Calculated properties

optB88-vdW//rev-vdW-DF2 gives the reaction HCOOH* → COOH* + H* on Rh(111) precovered with 1.3 hfac per nm² (1.57 nm² cell, hfac: hexafluoroacetylacetonate) (remark: the same calculation in rev-vdW-DF2 missed its lab check on clean surfaces' barriers; the clean surface's value is doubtful; the clean surface's cell may differ in width) a transition-state destabilisation relative to the clean surface, both energies referenced to the gas (positive = less stable) of -0.15 eV.

rev-vdW-DF2 gives CH₃ on the (321) surface of molybdenum precovered with 3.0 (CH₃)₃CN species per nm² (in-plane cell area 1.67 nm²) (remark: this method missed its lab check on clean surfaces; the layer has a lower arrangement that the search missed; the search may have missed a lower arrangement of the layer) an adsorption energy E_ads (negative = bound) of -2.70 eV.

HSE06 on r2SCAN geometries predicts that a Ga atom (bonded to 5 O at 1.87 to 2.09 Å) in amorphous gallium-zinc oxide (5:1 Ga:Zn) (quenched, defect-free, sample ID 3) (remark: such values missed their lab check; a learned potential made the glass) has a ⁷¹Ga quadrupolar coupling constant C_Q of 16.1 MHz.

rev-vdW-DF2 gives Cu(cyclo[CH2CH2CHCHCH2CHCHCH]) adsorbed on Al/Cu-terminated θ-CuAl2(101) (remark: this method missed its lab check) a formation energy with Cu(s), CH₄(g) and H₂(g) as reference states of 7.79 eV.

RPBE on r2SCAN geometries gives Zn on Ta's site in Ta (P42/mnm) (the lowest of the inequivalent sites) (remark: not checked against measurements) a solution energy of Zn relative to bulk Zn of 0.11 eV.

r²SCAN gives a niobium interstitial (Nbᵢ) in hexagonal titanium silicocarbide (P6₃/mmc, No. 194) (remark: not checked against measurements; a lower, disordered structure isn't counted; it pushes an atom of Ti off its site) a solution energy of Nb relative to bulk Nb of 2.51 eV.

BEEF-vdW on rescaled rev-vdW-DF2 geometries predicts that Zr substituting for one Ru atom in the first layer of the Ru(101̄1) surface (remark: the same calculation in rev-vdW-DF2 missed its lab check on pure metals) has a formation energy of substitutional Zr on the Ru site (referenced to the elemental solids) of -1.70 eV and an energy of the impurity at this site relative to the same kind of site 4.4 Å deep (negative means more stable here) of -1.20 eV.

G0W0@ωB97X-D3(BJ)//ωB97X-D3(BJ) predicts that gaseous LaCl2(NMe2) (name: dichloro(dimethylamido)lanthanum) (remark: not checked against measurements) has a negative of the energy of occupied level 1 relative to vacuum, counted from the highest, degenerate levels grouped of 8.7 eV, a negative of the energy of occupied level 2 relative to vacuum, counted from the highest, degenerate levels grouped of 10.5 eV, a negative of the energy of occupied level 3 relative to vacuum, counted from the highest, degenerate levels grouped of 10.9 eV, a negative of the energy of occupied level 4 relative to vacuum, counted from the highest, degenerate levels grouped of 11.2 eV, a negative of the energy of occupied level 5 relative to vacuum, counted from the highest, degenerate levels grouped of 11.3 eV and a negative of the energy of occupied level 6 relative to vacuum, counted from the highest, degenerate levels grouped of 11.4 eV.